Simulation summary

Ag6LuO8Cl (No. 225) was studied in DFT-r2SCAN, where its ωp equals 2.13 eV, its rms electron group velocity at EF equals 2.14 ×10⁵ m/s and its ρλ equals 24.2 ×10⁻¹⁶ Ω m².
IrV2Te6 (C2/m) was studied in DFT-r2SCAN, where its 5d-projected local density of states at the Fermi level per eV per iridium atom equals 0.14, its 3d-projected local density of states at the Fermi level per eV per vanadium atom equals 0.43, its 5s-projected local density of states at the Fermi level per eV per tellurium atom equals 0.009 and its 5p-projected local density of states at the Fermi level per eV per tellurium atom equals 0.14.